CoWP in Pnma, (100) surface plane, 5.8 Å thick film by GGA-PBE => mean density of states in a window of roughly ±0.2 eV centred on EF 1.158 states/eV per atom
Fe2Ni3 in C2/m, (100) surface plane, 10.7 Å thick film by GGA-PBEsol => mean density of states in a window of roughly ±0.2 eV centred on EF 1.007 states/eV per atom, spin polarization P close to the Fermi level -67.55 %, largest local magnetic moment (spin contribution) 2.879 Bohr magnetons